First-principles data

Calculations on the hcp Ru Σ13 (31-40)[0001] symmetric tilt grain boundary containing Si (0.83 nm² per solute atom) with RPBE (remark: the same calculation in r2SCAN missed its lab check) yield an impurity segregation energy from substitutional solution in bulk ruthenium, energetically most favourable site (negative if bound) of -1.36 eV.